Crystal	Case	Functional	Remark	Result
amorphous indium gallium zinc oxide with an atomic ratio of In:Ga:Zn = 3:1:1	O atom (bonded to 2 In, 1 Ga and 1 Zn; 2.64 Å from the defect) at an O vacancy holding two H (charge +2; as one H on metal and a hydroxyl; the missing O was bonded to 3 In and 1 Ga; nearest metals Ga at 1.7 Å, In at 2.3 Å, In at 2.6 Å, In at 2.9 Å and In at 3.3 Å)	HSE06 on r²SCAN geometries	such values missed their lab check; a learned potential made the glass	quadrupole coupling C_Q of ¹⁷O 1.43 MHz
one Cr atom on free-standing graphene with a single C vacancy, at 6% biaxial tension	at the transition state for passing through	r²SCAN+rVV10	-	distance from the sheet's mid-plane 0.00 Å; Bader charge of Cr 1.21 e; Hirshfeld moment of Cr 2.62 μB; net spin moment 2 μB; shortest Cr-C distance 1.83 Å; deformation energy of the sheet 0.33 eV
the first transition state in the aqueous cleavage of the Si-C bond of SiF3-CH3 (a cluster model of a low-k organosilicate) by NH2O⁻	3 further explicit waters, etchant at 1 mol/L, associative path; at this point: Si-O forms and H transfer	B3LYP-D4/C-PCM	-	Si-C distance (bond to the leaving group) 1.819 Å; magnitude of the imaginary frequency 41 cm-1; Si-O distance (forming bond) 2.998 Å; angle between the forming bond and the bond to the leaving group 79 degrees
wurtzite Al0.75Sc0.25N with O on 6.25% of the anion sites and compensating vacancies on 2.08% of the cation sites	(0001) film at +2% biaxial strain, one quasi-random Al35Sc12N45O3 cell, single domain	r²SCAN+rVV10	this method missed its lab check	piezoelectric constant d33,f of a clamped film (along its normal) 12.69 pm/V
Ru(0001), with a quarter layer of O in hcp hollows (2×2)	Cl atom (in Cl4Mo; bonded to Mo, and to Ru of the surface; one of 3 alike) of reacted MoCl5 (split into Cl4Mo (on Ru) and Cl (on Ru)), coverage 0.99 per nm²	PBEsol ΔSCF on r²SCAN+rVV10 geometries	not checked against measurements; other products may be lower	core-level Cl 2p3/2 binding-energy shift (relative to Cl bonded to H in gaseous HCl, after adding the adsorbate-free surface's work function) -3.47 eV
gas-phase DEA channel In(NCO)₂ + e⁻ → In(NCO)⁻ + NCO	-	B2GP-PLYP-D3(BJ)//ωB97X-D3(BJ)	not checked against measurements	thermochemical threshold energy at 0 K 1.17 eV
gaseous Cu(acac)(CNMe)	name: (acetylacetonato)(methyl isocyanide)copper	PBE0-D3(BJ)//ωB97X-D3(BJ)	not checked against measurements; the ion is at best metastable	anion vertical detachment energy 0.93 eV
A-type La₂O₃	Ti on the La site (Ti_La)	hybrid DFT (HSE06)	a further charge may be stable; this method missed its lab check	highest stable charge 1 e